* (112̄0)-oriented Bi₂SbTe surface [R3̄m], film thickness 11.5 Å: DFT (LDA) surface formation energy 0.40 J/m^2
* (101̄0)-oriented Sn₃IrLa₃Ge₂ surface [P6̄2m], film thickness 19.8 Å: BLYP (remark: doubtful: it includes the strain energy of another functional's geometry) surface formation energy 0.35 J/m^2